DFT results

When Al$_3$ZnBa (space group I4mm, No. 107) is calculated with linear response in r2SCAN, the r2SCAN electron-phonon coupling strength is 0.40.